First-principles data

| Formula | Symmetry | System | Theory | Result |
|---|---|---|---|---|
| Nb3Ir | Pm-3n | Lu substituting for Nb, 1 in 24 | optB86b-vdW | N(E) within ~0.4 eV of EF 0.753 states/eV per atom |
| C3GaNSi3 | Pm | - | HSE06 | lattice parameter along the a axis 5.063 Å; lattice parameter b 3.089 Å; unit cell dimension c 5.360 Å; density 4.041 g/cm³; average nearest-neighbor distance 1.858 Å; β angle of the conventional unit cell 90.25 ° |